First-principles data

At the NEVPT2 level, Ba8Ga4HfTiTe2O24 (R-3m) shows an energy of the ⁴T2 crystal-field band of trivalent chromium of 1.82 eV and an E(⁴T_1(F)) of Cr³⁺ of 2.77 eV.